the (011) SrP2O6 surface (#14) (a half layer of O termination above O, PO, a half layer of O and O) was studied in r2SCAN, where its specific surface energy equals 0.63 J/m^2.
Within r2SCAN, the (010) Pt6B surface (#15) (a half layer of Pt termination above 2 Pt) is found to have a specific surface energy of 1.77 J/m^2.
Within r²SCAN+U, the (010) surface of Li2Mn(SO4)2 (P21/c) (ending in O (out of LiO2) over SO, LiO (out of LiO2) and O) is found to have a specific surface energy of 0.78 J/m^2.
The (100) surface of YCr6Ge6 (Amm2) (ending in half a plane of YGe2 over 3 Cr) was studied in r2SCAN, where its specific surface energy equals 1.53 J/m^2.
Within r2SCAN, the (001) CoFeY2Si2 surface (#115) (Y termination above Si) is found to have a specific surface energy of 0.75 J/m^2.
Within r²SCAN+rVV10, the (10-14) surface of La2Fe2I (P63/mmc) (ending in Fe2I over 2 La) is found to have a specific surface energy of 0.98 J/m^2.
the (001) CoLaGe2 surface (#63) (CoLaGe2 termination above CoLaGe2) was studied in r2SCAN, where its specific surface energy equals 1.09 J/m^2.
Within r²SCAN+U, the (111) surface of FeSbO4 (Cmmm) (ending in 2 O over FeSb) is found to have a specific surface energy of 1.56 J/m^2.
the (40-1) MgB2O4 surface (#15) (O termination above BO) was studied in r2SCAN, where its specific surface energy equals 0.98 J/m^2.
Within r2SCAN, the (110) RuTiGe surface (#46) (a half layer of Ru termination above Ti) is found to have a specific surface energy of 2.09 J/m^2.
Within r2SCAN, the (0001) NiTaP8 surface (#163) (a half layer of Ni termination above P) is found to have a specific surface energy of 1.03 J/m^2.
the (100) CoTa4P surface (#124) (a half layer of P termination above Ta) was studied in r2SCAN, where its specific surface energy equals 2.52 J/m^2.